Compound & Case & Method & Remark & Result \\
\hline
amorphous Ga-Zn oxide (Ga:Zn = 1:5) & Zn atom (bonded to 4 O at 1.90 to 2.02 Å), defect-free, quenched sample 1 & LAK on r²SCAN geometries & such values missed their lab check; a learned potential made the glass & ⁶⁷Zn quadrupole coupling C_Q (eQV_zz/h) 17.9 MHz \\
low-density a-InGaZnO$_4$ (ρ = 5.53 g/cm³) & Zn atom (bonded to 4 O; 3.62 Å from the defect) at interstitial H (charge -1; as H on metal; nearest metals In at 1.9 Å, In at 2.0 Å, Zn at 2.2 Å, Ga at 3.2 Å and Zn at 3.3 Å) & DFT-r2SCAN & such values missed their lab check; a learned potential made the glass; usually not the lowest form at this charge & ⁶⁷Zn quadrupole coupling C_Q (eQV_zz/h) 29.1 MHz; EFG asymmetry parameter η 0.62 \\
amorphous InGaZnO_x (In/Ga/Zn molar ratio 1/1/4) & Zn atom (bonded to 4 O; 3.97 Å from the defect) at an O vacancy holding one H (charge -1; as H on metal; the missing O was bonded to 1 In and 3 Zn; nearest metals Zn at 1.6 Å, Zn at 1.8 Å, In at 2.0 Å, Zn at 2.1 Å and Zn at 3.5 Å) & HSE06 on r²SCAN geometries & such values missed their lab check; a learned potential made the glass; it may ionize in a larger cell; metals trap two of the electrons, and in HSE06 such forms are almost never as stable as charge +1 & ⁶⁷Zn quadrupole coupling C_Q (eQV_zz/h) 30.1 MHz \\
non-crystalline In-Zn oxide of metal composition In:Zn = 1:3 & Zn atom (bonded to 4 O; to 5 O without the defect; 2.42 Å from the defect) at an O vacancy holding one H (charge -1; as H on metal; the missing O was bonded to 1 In and 3 Zn; nearest metals Zn at 2.0 Å, Zn at 2.1 Å, Zn at 2.4 Å, In at 2.5 Å and Zn at 3.1 Å) & HSE06 on r²SCAN geometries & such values missed their lab check; a learned potential made the glass; it may ionize in a larger cell; metals trap two of the electrons, and in HSE06 such forms are almost never as stable as charge +1; includes a lasting rearrangement of the glass; the sign means little, as η is near 1 & ⁶⁷Zn quadrupole coupling C_Q (eQV_zz/h) 24.9 MHz \\